First-principles data

According to PBEsol, AgCuCl2 in R3m has a formation energy per atom of -0.44 eV per atom.